Calculated properties

formula & space group & system & method & remark & result \\
\hline
BaRuIrSi$_2$ & I$\bar{4}$m2 & - & r²SCAN & - & EFG tensor eigenvalue V$_{zz}$ for Ru 4.75 ×10²¹ V/m² \\
orthorhombic distrontium silicide & Pnma & electron transport & r2SCAN + spin-orbit coupling & The undoped crystal's own electrons and holes change the coefficient by 10 μV/K or more up to 10¹⁹ per cm³ at 900 K, and the second set's often at heavier doping and lower temperature too. Those values hang on the gap, and on giving electrons and holes the same relaxation time. r2SCAN usually makes a gap too narrow & 300 K Seebeck coefficient when doped to 1e+21 carriers per cubic centimeter -36 uV/K \\
La$_5$Pt & Cm & - & r²SCAN & - & EFG tensor eigenvalue V$_{zz}$ for Pt 24.0 ×10²¹ V/m²; platinum electric field gradient (EFG) asymmetry parameter 0.05 \\
rh-indium(III) oxide & - & point defect C$_\text{O}$, defect formation energy minimized over growth conditions & r2SCAN with HSE06 band edges & - & energy of formation for net charge +2 with the electron chemical potential at the VBM -0.21 eV \\